amorphous InGaZnO₄ quenched at 270 K/ps, O atom (bonded to 2 In, 1 Ga and 1 Zn; 2.82 Å from the defect) at interstitial H (charge -1; as H on metal; nearest metals Zn at 1.6 Å, In at 2.1 Å, Ga at 2.3 Å, Ga at 2.9 Å and Ga at 3.0 Å) by LAK on r2SCAN geometries (remark: such values missed their lab check; a learned potential made the glass; usually not the lowest form at this charge) -> quadrupole coupling C_Q of ¹⁷O 2.32 MHz